Simulation summary

Calculations on an Au-on-W substitution (Au_{W}) in 2H-tungsten disulfide with DD-RSH-CAM yield a gold displacement from the lattice site in the +1 charge state of 0.55 Å.